## ordered Sn0.25Ge0.75C, 2D sheet
SCAN results
remark: doubtful: it includes the strain energy of another functional's geometry
mixing energy relative to isostructural GeC and SnC sheets: 42.39 meV atom⁻¹